DFT results

Compound & Symmetry & measured & Functional & Remark & Formation energy from the elements [eV per atom] \\
\hline
ordered WS$_{0.75}$SeTe$_{0.25}$ & P3m1, no. 156 & - & optB88-vdW & - & -0.62 \\
Sn$_3$TiS$_4$Te$_4$ & C2/m, no. 12 & - & optB88-vdW & - & -0.51 \\
Ti$_7$MnK$_3$O$_{17}$ & Cm, no. 8 & - & PBE+U & - & -3.18 \\
m-zirconium dioxide & - & formation enthalpy -261.5 kcal/mol (monoclinic, 298 K) & DFT-LDA & doubtful: it includes the strain energy of another functional's geometry & -3.95 \\